Within HSE06, MnOsAl (P4/nmm) ([100] axis strained uniaxially by -2%) is found to have a lowest optical-branch frequency at the BZ center (negative for an imaginary mode) of 126.7 cm-1.

Within r2SCAN, InFeB<sub>2</sub>O<sub>6</sub> (R-3) (remark: not the ground state) is found to have a lowest optical-branch frequency at the BZ center (negative for an imaginary mode) of 178.4 cm-1.

Within PBEsol, MgGa<sub>2</sub>Se<sub>2</sub>Te<sub>2</sub> (C2) (+1% biaxial strain parallel to (100)) is found to have a lowest optical-branch frequency at the BZ center (negative for an imaginary mode) of 58.02 cm-1, a mean clamped-ion dielectric constant of 8.099 and an isotropically averaged refractive index n(λ → ∞) of 2.846.

Within MACE-MPA-0 (machine-learned potential), Ba2AgCuAs2 (P-6m2, #187) is found to have a lowest optical-branch frequency at the BZ center (negative for an imaginary mode) of 65.99 cm-1.